Simulation summary

formula	symmetry	case	measured	functional	calculated E_g^SOC [eV]
InGaO₃	R3̄, #148	temperature: 300, bands: hse06, carriers: electrons, doping: 19	InGaO3 (β-Ga2O3 type, C2/m): band gap = 3.3 eV (approximate)	derived from HSE06 and from r²SCAN's bands fitted to HSE06's (with spin-orbit coupling)	3.42
AgInSiTe₄	I4̄, #82	temperature: 900, carriers: electrons, doping: 19	-	r²SCAN's bands with HSE06's correction to the gap (with spin-orbit coupling)	1.65